First-principles data

Ba2GeTe2S2 (P2_1/m) by r2SCAN+rVV10 → minimum Ge–S interatomic distance 2.23 angstrom, minimum Ge–Te interatomic distance 2.57 angstrom, minimum Ba–S interatomic distance 3.19 angstrom
defect chalcopyrite zinc gallium telluride, at 300 K by r2SCAN+rVV10 → median mean free path of heat-carrying phonons 88 nm, κ-weighted median phonon speed 1.7 km s⁻¹, median relaxation time τ of the heat carriers 45 ps
Gd3MoO7 (P2_12_12_1) by r2SCAN+U (remark: without LO-TO splitting) → highest-frequency Γ mode without LO–TO splitting 836 1/cm
scandium(III) telluride (Sc2Te3) (P-31c), conduction-band electrons by HSE06 with spin–orbit coupling → absolute Seebeck coefficient S(T = 300 K) at doping level N = 1e+18 cm⁻³ -644 uV/K, absolute Seebeck coefficient S(T = 300 K) at doping level N = 1e+19 cm⁻³ -447 uV/K, absolute Seebeck coefficient S(T = 300 K) at doping level N = 1e+20 cm⁻³ -253 uV/K, absolute Seebeck coefficient S(T = 300 K) at doping level N = 1e+21 cm⁻³ -69 uV/K
Bi6RuO12 (P-1) by r2SCAN → theoretical energy gap including spin-orbit interaction 0.00 eV
LaCu7O12 (Im-3) by r2SCAN → average phonon frequency of the La atoms 150 1/cm, average phonon frequency of the Cu atoms 262 1/cm, average phonon frequency of the O atoms 443 1/cm
antimony pentafluoride (SbF5) (C2/c) by r2SCAN+rVV10 → minimum Sb–F interatomic distance 1.85 angstrom
KSc2F7 (Cmmm), electrons by r2SCAN with spin–orbit coupling → absolute Seebeck coefficient S(T = 600 K) at doping level N = 1e+18 cm⁻³ -742 uV/K, absolute Seebeck coefficient S(T = 600 K) at doping level N = 1e+19 cm⁻³ -544 uV/K, absolute Seebeck coefficient S(T = 600 K) at doping level N = 1e+20 cm⁻³ -347 uV/K, absolute Seebeck coefficient S(T = 600 K) at doping level N = 1e+21 cm⁻³ -164 uV/K